DFT results

unsupported (111) nanosheet comprising 3 cationic layers of orthorhombic Pbcn-HfO2, indices defined for lattice constants 4.9, 5.7, 5.2 Å, nothing adsorbed; one-shot HSE06 on r²SCAN+rVV10 orbitals and geometries (remark: this method missed its lab check; it may have no barrier to the lower form; only metastable; the k-mesh can miss a band edge); ionisation energy (from the bulk band edge, mean of both faces) 8.58 eV
substrate-free brookite-type TiO2 film ((100) orientation, 6 cation layers), each surface loses 1 O per 28 Å² cell and gains 2 Cl per O lost, hkl referred to a 9.2 × 5.4 × 5.1 Å cell; r²SCAN+rVV10 (remark: the same calculation in HSE06 missed its lab check; the k-mesh can miss a band edge); ionisation energy (from the bulk band edge, mean of both faces) 8.59 eV
unsupported (011) nanosheet comprising 4 cationic layers of orthorhombic Pca21-ZrO2, [001] polar axis, 1×2 in-plane cell, O²⁻ excess on the positive side and deficit on the negative side of 1 each per 76 Å² cell, sides defined by the as-cut polarization; HSE06 on r²SCAN+rVV10 geometries (remark: not checked against measurements; the film left that phase as it relaxed, and what it became depends on the search; the k-mesh can miss a band edge); ionisation energy (polarization's positive face) 7.29 eV; ionisation energy (polarization's negative face) 6.52 eV; electron affinity (polarization's positive face) 2.43 eV; electron affinity (polarization's negative face) 1.65 eV; calculated band gap (counting any surface states) 4.86 eV
isolated slab with 6 metal-atom layers built from bulk P42/nmc HfO2 in the (101) orientation, In in the cation layer nearest the surface, 2 In-for-Hf substitution and 1 missing O per 45 Å² cell, nothing adsorbed, axes of the 3.6 × 3.6 × 5.2 Å cell; one-shot HSE06 on r²SCAN+rVV10 orbitals and geometries (remark: not checked against measurements; includes the doped film's leaving its phase; the k-mesh can miss a band edge); ionisation energy (face near the dopants) 7.76 eV; ionisation energy (far face) 5.71 eV; electron affinity (face near the dopants) 3.79 eV; electron affinity (far face) 1.74 eV; calculated band gap (counting any surface states) 3.97 eV
free-standing ZrO2 slab (parent phase: monoclinic P21/c, orientation: (-111), cation layers: 6), bare, doped with 1 Al for Zr and 1 interstitial H per 44 Å² cell, dopants in the outermost cation layer; r²SCAN+rVV10 (remark: not checked against measurements; the k-mesh can miss a band edge); ionisation energy (face near the dopants) 6.64 eV; ionisation energy (far face) 6.85 eV; electron affinity (face near the dopants) 2.71 eV; electron affinity (far face) 2.92 eV; calculated band gap (counting any surface states) 3.92 eV
a free-standing (100) film of 6 cation layers cut from monoclinic (P21/c) Hf0.5Zr0.5O2, Hf and Zr in alternate planes, in-plane lattice relaxed, with areas as cut, bare; HSE06 on r²SCAN+rVV10 geometries (remark: this method missed its lab check; the k-mesh can miss a band edge); ionisation energy (from the bulk band edge, mean of both faces) 8.58 eV
a free-standing (10-11) film of 8 cation layers cut from hexagonal (P-3m1) La2O3, indexed on a 3.9 × 3.9 × 6.1 Å cell, bare; one-shot HSE06 on r²SCAN+rVV10 orbitals and geometries (remark: not checked against measurements; the k-mesh can miss a band edge); ionisation energy (mean of both faces) 3.08 eV; electron affinity (mean of both faces) 0.86 eV; calculated band gap (counting any surface states) 2.22 eV
β-Ga2O3 film (C2/m phase, (001) orientation, free-standing, 6 cation layers), indexed with a = 12.2 Å, b = 3.0 Å, c = 5.8 Å, slab cell relaxed in plane, per-area values normalized to the as-cut area, no adsorbates; one-shot HSE06 on r²SCAN+rVV10 orbitals and geometries (remark: this method missed its lab check; the k-mesh can miss a band edge); ionisation energy (from the bulk band edge, mean of both faces) 10.57 eV
a free-standing (100) film of 4 cation layers cut from rock salt (Fm-3m) GaN, bare; r²SCAN+rVV10 (remark: the same calculation in HSE06 missed its lab check; the k-mesh can miss a band edge); ionisation energy (from the bulk band edge, mean of both faces) 4.78 eV
free-standing rock-salt (Fm-3m) MgO(100) slab with 7 cation layers, 3×3 cell, bare, doped with 1 Ca for Mg per 79 Å² cell, dopants in the outermost cation layer; r²SCAN+rVV10 (remark: not checked against measurements; the k-mesh can miss a band edge); ionisation energy (face near the dopants) 5.07 eV; ionisation energy (far face) 5.46 eV; electron affinity (face near the dopants) 1.05 eV; electron affinity (far face) 1.45 eV; calculated band gap (counting any surface states) 4.01 eV
unsupported (001) nanosheet comprising 6 cationic layers of orthorhombic Pca21-Hf0.5Zr0.5O2, polar axis c, Hf and Zr in alternate planes, 1×2 cell, with 2 × (OH⁻ added on the positive face and H⁺ added on the negative face), doped with 1 Ge for Hf per 53 Å² cell, dopants in the middle layers; r²SCAN+rVV10 (remark: not checked against measurements; sensitive to the arrangement of H; the k-mesh can miss a band edge); ionisation energy (polarization's positive face) 6.93 eV; ionisation energy (polarization's negative face) 5.49 eV; electron affinity (polarization's positive face) 3.16 eV; electron affinity (polarization's negative face) 1.72 eV; calculated band gap (counting any surface states) 3.77 eV
(001)-cut slab of alpha-PbO2-type GeO2 (Pbcn) with 5 cationic layers and vacuum on both sides, indices defined for lattice constants 4.3, 5.3, 4.8 Å, nothing adsorbed; one-shot HSE06 on r²SCAN+rVV10 orbitals and geometries (remark: this method missed its lab check; the k-mesh can miss a band edge); ionisation energy (from the bulk band edge, mean of both faces) 9.90 eV